Compound  Space group  Method  Net magnetic moment [μB per atom]
KCrP$_{2}$Se$_{5}$S$_{2}$  C2  r2SCAN+rVV10  0.00
Sr3Zn4Ga2  C2/m  DFT-r2SCAN  0.07